Simulation summary

formula  space group  case  method  remark  result
MgSnCdZnO₄  Pmmm, #47  -  MACE-MPA-0 (machine-learned potential)  -  atomic volume 13 Å3/atom
CdZn6O7  C2/m  N substituting for O (site 1 of 4), 14.3% N  r2SCAN+D3(BJ)-ATM  doubtful: the moment doesn't fit the electron count, so bands are partly filled on this k-mesh  total spin magnetic moment of the cell 0.689 μB; highest spin magnetic moment among all atomic sites 0.351 μB